First-principles data

a perfect crystal of bcc Mo (pulled normal to (111) at 0 K with the lateral lattice held and no shear, in its smallest cell, which allows no slip, tension positive) was studied in PBEsol, where its normal stress σ at a strain of 0% equals -0.2 GPa, its normal stress σ at a strain of 3% equals 11.2 GPa, its normal stress σ at a strain of 6% equals 20.1 GPa, its normal stress σ at a strain of 9% equals 26.4 GPa, its normal stress σ at a strain of 12% equals 31.7 GPa and its normal stress σ at a strain of 15% equals 36.0 GPa.

Within r²SCAN+rVV10, the band of the Si-H stretch of SiH bonded to Ge and two Si (one mode per cell) at the reacting site after the step Cl* + H* → HCl(g) (at two bonded surface atoms (Ge-Cl and Ge-H)) on otherwise H-covered Si(110) (1.3 nm² cell) (remark: the product may have lower forms) is found to have a harmonic frequency of 2129 1/cm, a Morse-estimated fundamental ν01 of 2048 1/cm and a harmonic wavenumber with deuterium substituted for hydrogen of 1531 1/cm.

Within r²SCAN+rVV10, the surface formed by adsorbing 7.1 Br per nm² on clean NiSi(010) (Miller indices in the Pnma cell whose shortest axis is b) (1.13 nm² cell) (remark: a rebuilt layer, which a real surface needn't reach; the starting surface has a lower form) is found to have a no. of broken back bonds (whole cell) of 4.

the gas-phase dissociation InMe2(SH)⁻ → InMe(SH)⁻ + CH3 was studied in ωB97M-V//ωB97X-D3(BJ) (remark: not checked against measurements), where its ΔE of dissociation at 0 K equals 1.41 eV.

Within LAK on r²SCAN geometries, an In atom (bonded to 5 O; 3.98 Å from the defect) at interstitial H (charge -1; as a hydroxyl; nearest metals Zn at 2.5 Å, In at 2.5 Å, In at 2.7 Å, Zn at 2.7 Å and Zn at 2.8 Å) in amorphous InGaZnO4 quenched at 270 K/ps (remark: such values missed their lab check, which had only other elements; a learned potential made the glass; the structure isn't a minimum in HSE06; it may ionize in a larger cell; metals trap two of the electrons, and in HSE06 such forms are almost never as stable as charge +1; includes a lasting rearrangement of the glass) is found to have an indium-115 quadrupolar coupling C_Q of -119 MHz.

An O atom (bonded to 2 In and 1 Ga; 2.76 Å from the defect) at interstitial H (charge -1; as H on metal; nearest metals Zn at 1.7 Å, In at 2.0 Å, Ga at 2.7 Å, In at 3.2 Å and In at 3.3 Å) in amorphous phase of In-Ga-Zn-O with 2:1:1 cation stoichiometry was studied in r2SCAN (remark: not checked against measurements; a learned potential made the glass; usually not the lowest form at this charge; without the cell's charged background, about 0.2 eV higher per unit of positive charge; with the core hole its sign may differ), where its O 1s BE shift (initial state only) vs. mean O BE of the defect-free film equals -0.07 eV and its initial-state contribution to the O 1s binding energy shift, referenced to the same atom with no defect present equals -0.04 eV.

Within LDA, w-AlN:Dy with Dy at 4.17% of cation sites (stress-free, one quasi-random Al46Dy2N48 cell, single domain) (remark: not checked against measurements) is found to have a stiffness tensor element c11 of 371 GPa, a stiffness tensor element c12 of 143 GPa, a stiffness tensor element c13 of 117 GPa, a stiffness tensor element c33 of 344 GPa and a stiffness tensor element c44 of 108 GPa.

Within rev-vdW-DF2//r²SCAN+rVV10, the reaction HfCl4 → HfCl3* + Cl* (dissociative adsorption) on β-Ga2O3(010) without adsorbates (1.37 nm² cell) (remark: r2SCAN+rVV10 missed its lab check on barriers) is found to have an Ea (relative to the adsorbed state) of 0.19 eV, an apparent barrier referenced to separated reactants of -3.17 eV and a reverse activation energy of 0.35 eV.

SiF2(ads) on hex. MoSi2(10-11) (Si-term.) was studied in detailed balance with unit sticking on RPBE//rev-vdW-DF2 (remark: the same calculation in rev-vdW-DF2 missed its lab check on binding energies), where its log10 of the desorption rate constant in s⁻¹ at 200 °C equals 0.2, its log10 of the desorption rate constant in s⁻¹ at 300 °C equals 3.1 and its log10 of the desorption rate constant in s⁻¹ at 400 °C equals 5.1.

Within rev-vdW-DF2 on r²SCAN+rVV10 geometries, one He atom in compacted amorphous SiO2 (at one cell's bottleneck, in a ring of 8 Si and 8 O atoms, centred 1.96 Å from the nearest atom of the undisturbed glass, closest contact He to O 2.23 Å) (remark: not checked against measurements; the glass is a bond-switching model) is found to have an energy barrier for permeation from the gas phase to the highest saddle point on the most favourable path through the glass of 0.36 eV and an energy barrier for diffusion along the easiest path through the glass (highest point minus lowest-energy site) of 0.42 eV.

An In atom (neighbours O at 2.05, 2.07, 2.11, 2.18, 2.58 and 2.58 Å; nearest metal In at 3.32 Å; 3.31 Å from the defect) at interstitial H (charge 0; as H on metal; nearest metals Zn at 1.7 Å, Zn at 2.3 Å, Ga at 2.9 Å, Ga at 3.2 Å and Ga at 3.3 Å) in amorphous In-Ga-Zn oxide (In:Ga:Zn = 3:2:1) was studied in LAK on r²SCAN geometries (remark: a learned potential made the glass; the structure isn't a minimum in HSE06; this form is never the stable one in HSE06), where its l = 0 component of the spin population in the atom's PAW augmentation sphere equals -0.001 electrons, its on-site p spin magnetisation within the PAW radius equals -0.001 electrons and its d spin density integrated over the atom's PAW sphere equals 0.000 electrons.

Within RPBE on r²SCAN geometries, vacancy-assisted germanium migration in TaC (tantalum monocarbide) (space group Fm-3m) (on C's site, paired with a vacancy of C) (remark: not checked against measurements; activation energies built on it missed their lab check) is found to have a migration energy for three-dimensional diffusion of 3.52 eV and a highest saddle-point energy for solute jumps, relative to the most stable solute–vacancy pair of 3.52 eV.

Within LAK on r²SCAN geometries, a Ga atom (bonded to 6 O; 3.36 Å from the defect) at an O vacancy holding two H (charge +2; as one H on metal and a hydroxyl; the missing O was bonded to 1 In and 3 Ga; nearest metals Ga at 1.9 Å, Ga at 2.2 Å, Ga at 2.3 Å, In at 2.5 Å and Ga at 3.6 Å) in amorphous In-Ga-O with In:Ga = 1:5 (remark: such values missed their lab check; a learned potential made the glass) is found to have a ⁷¹Ga NMR quadrupolar coupling parameter C_Q of 14.7 MHz.

CH3C(O)CHC(C)O adsorbed on Si-terminated CoSi2(111) was studied in rev-vdW-DF2 (remark: the surface itself rearranges), where its Bader charge on the adsorbate (net) equals -2.50 e, its adsorption-induced work function change at a coverage of one adsorbate per 1.12 nm² equals -0.93 eV and its ω_max of the adsorbate (harmonic) equals 3108 1/cm.

Within RPBE-D3(0) on r²SCAN+rVV10 geometries, a single Ne atom on freestanding pristine 1L h-BN (remark: r2SCAN+rVV10 missed its lab check on the few such cases measured; bonds of the sheet break open; partly strain, at r2SCAN+rVV10's lattice constant) is found to have a permeation transition-state energy relative to the gas phase of 11.53 eV and a diffusion barrier through the sheet, starting from the physisorption site of 11.56 eV.

Within HSE06, Cd on Al's site in alpha-Al2O3 (space group R-3c) (in its lowest form at each charge) (remark: the supercell may bias an open shell's anisotropy; not checked against measurements) is found to have a gradient of formation energy against tensile biaxial strain, (001) plane, charge +1, p-type limit (EF at VBM) of -199 meV/% and a first derivative of the defect formation energy with respect to tensile strain, [100] uniaxial stress, q = +1, Fermi level pinned at the top of the valence band of -70 meV/%.

Within optB86b-vdW on r²SCAN geometries, vacancy-assisted manganese migration in RuAl (ruthenium monoaluminide) (space group Pm-3m) (on Ru's site, paired with a vacancy of Ru, rich limits set by the pure elements or spontaneous vacancies, ignoring other compounds) (remark: the same calculation in r2SCAN missed its lab check; an upper bound; diffusion in real samples may be far faster) is found to have a Q with thermal equilibrium vacancies (Ru-rich limit) of 3.84 eV and a Q with thermal equilibrium vacancies (Al-rich limit) of 2.59 eV.

Within r²SCAN+rVV10, the ligand transfer F* + SiHCl(CH3)2 → Cl* + SiHF(CH3)2, which hands Cl to a top Al atom (originally bonded to 5 F) on α-AlF3(01-12) at its fivefold site (1.92 nm² cell) is found to have a q_Bader(Al, reacting atom) at the TS of 2.64 e, a q_Bader(F, reacting atom) at the TS of -0.91 e, a q_Bader(Si, reacting atom) at the TS of 2.90 e and a q_Bader(Cl, reacting atom) at the TS of -0.75 e.

Nb on Ge's site in rutile GeO2 (space group P42/mnm) (charge +1) was studied in r2SCAN, where its mean Bader charge per atom for 6 O atoms lying 2.0 Å from the defect center equals -1.25 e, its mean Bader charge per atom for 2 Ge atoms lying 2.9 Å from the defect center equals 2.59 e, its mean Bader charge per atom for 4 O atoms lying 3.3 Å from the defect center equals -1.29 e and its mean Bader charge per atom for 3 O atoms lying 3.4 Å from the defect center equals -1.29 e.

A recoil event initiated on the germanium sublattice of Ge (germanium) (space group Fd-3m) (bonded to 4 Ge, 144-atom cell at 0 K, kicked along [-0.04 -0.73 1], 35° from pointing at a bonded neighbour, on a line that passes 0.6 Å from the Ge atom 4.0 Å ahead, one trajectory after a recoil of 51.4 eV) was studied in HSE06 on r²SCAN geometries (remark: not checked against measurements), where its highest potential energy of any trajectory frame, referenced to the ideal crystal equals 37.21 eV.

HfCl4 adsorbed on a full inhibitor layer of methanesulfonic acid (bound by MeSO3H → CH3SO3* + ½ H2; 6.1 per nm²) on clean W(110) (1.48 nm² cell) was studied in rev-vdW-DF2//r²SCAN+rVV10 (remark: not checked against measurements), where its molecular adsorption energy (negative if bound) equals -0.92 eV.

rs-Al0.67Sc0.33N with 2.08 cation% Mg and 2.08 cation% Hf (stress-free, one quasi-random Al30Sc16HfMgN48 cell) was studied in r²SCAN+rVV10, where its mean Bader net atomic charge on aluminum equals 2.52 e, its mean Bader net atomic charge on scandium equals 1.89 e, its mean Bader net atomic charge on magnesium equals 1.71 e, its mean Bader net atomic charge on hafnium equals 2.42 e and its mean Bader net atomic charge on nitrogen equals -2.29 e.

Within optB88-vdW//rev-vdW-DF2, CNH* → NH* + C* on C/Rh(111) (C precoverage = 4.0 nm⁻²) (1.01 nm² cell) (remark: the same calculation in rev-vdW-DF2 missed its lab check on clean surfaces' barriers; the layer rearranges into a higher form than its reference, and a lower one may exist; the barrier may be too high, as the path starts above the reactants' lowest state) is found to have a reverse reaction barrier with respect to separately adsorbed products of 1.61 eV.

the gas-phase dissociative ionization e⁻ + Ni(CO)3(CNMe) → Ni(CO)3⁺ + CNMe + 2 e⁻ (CNMe: methyl isocyanide) was studied in r²SCAN-D4//ωB97X-D3(BJ) (remark: not checked against measurements; the double hybrid and the other functionals disagree), where its 0 K thermochemical threshold energy equals 10.16 eV.